DFT results

Calculations on InPbTe (R3̄m) with LAK (remark: doubtful: it includes the strain energy of another functional's geometry) yield a formation energy per atom of -0.23 eV/atom.
With DFT-r2SCAN, we obtain for LiSr₂AgAs₂ (P6̄m2) a hole effective mass (harmonic mean over directions) of 0.112 m_e.
Calculations on Y₂Pt₂Te (P6̄m2) with r2SCAN+rVV10 yield a formation energy per atom of -1.24 eV/atom.
With GW (G0W0 from r2SCAN), we obtain for CdZrSeO6 (P312) a theoretical minimum direct band gap of 3.623 eV.
With DFT-PBEsol, we obtain for RbScO₂ (I4̄2d) a c13 of 40.07 GPa, a c33 of 47.10 GPa, a c44 of 22.10 GPa, a Poisson's ratio from the Hill-averaged bulk and shear moduli of 0.335, a longitudinal sound velocity v_l (polycrystalline) of 4.516 km s⁻¹ and a S-wave velocity of the polycrystalline material of 2.248 km s⁻¹.
Calculations on Mg₃AlGaO₆ (R3m) with DFT-r2SCAN yield a lowest optical-branch frequency at the BZ center (negative for an imaginary mode) of 80.91 1/cm, a direction-averaged optical dielectric constant of 3.106, a n_∞ (orientational average) of 1.762 and a n_e − n_o of -0.009.
With rVV10, we obtain for chlorine(V) fluoride (Cmc2₁) an atomic volume of 14.0 Å³/atom.
With DFT-r2SCAN, we obtain for TaNb3As4 (C2) a density of 8.995 g/cm^3, a mean distance to the closest neighbouring atom of 2.620 angstrom, an a-axis lattice constant of 4.883 angstrom, a lattice parameter b of 11.76 angstrom, a c of 4.883 angstrom and an angle between the a and c axes of the conventional cell of 90.09 degrees.